Simulation summary

* BaCa3Rh6Cu2 (space group R3m), -1.2% uniaxial strain along [0001]: HSE12s V/N 18 Å³/atom
* HfSe$_2$ (space group #62): HSE06+D3(BJ) V/N 19 Å³/atom
* Li$_2$WF$_6$ (space group #162), P-31m ordering, 33% unlike pairs: DFT-PBEsol V/N 11 Å³/atom
* Ta$_3$NbW$_2$Ru$_2$ (space group #25): MACE-MPA-0 (machine-learned potential) V/N 17 Å³/atom